Ca<sub>2</sub>IrB<sub>10</sub> [Pbam, orthorhombic], Ir-193 Moessbauer spectrometry by r2SCAN => isomer shift against Ir metal (Ir) 0.97 mm/s
La<sub>2</sub>Ni<sub>3</sub>IrSb<sub>4</sub> [P-4m2, tetragonal], Ir-193 Moessbauer spectrometry by r2SCAN => isomer shift against Ir metal (Ir) -0.74 mm/s
Y<sub>3</sub>Ir<sub>2</sub>Pd [Cmmm, orthorhombic], Ir-193 Moessbauer spectrometry by r2SCAN => isomer shift against Ir metal (Ir) 1.63 mm/s
Hf<sub>6</sub>IrSe<sub>2</sub> [P-62m, hexagonal], Ir-193 Moessbauer spectrometry by r2SCAN => isomer shift against Ir metal (Ir) 2.63 mm/s
Ag2Cl8CsIr [P-1], 193Ir Mössbauer resonance by r²SCAN+rVV10 => isomer shift against Ir metal (Ir) -1.27 mm/s
BiCuIrO<sub>6</sub> [Pc, monoclinic], Ir-193 Moessbauer spectrometry by r2SCAN => isomer shift against Ir metal (Ir) 0.15 mm/s
Zr<sub>2</sub>Ir<sub>3</sub>Ge [R-3m, rhombohedral], Ir-193 Moessbauer spectrometry by r2SCAN => isomer shift against Ir metal (Ir) 0.39 mm/s
VFeIr<sub>2</sub> [P4/mmm, tetragonal], Ir-193 Moessbauer spectrometry by r2SCAN => isomer shift against Ir metal (Ir) 0.96 mm/s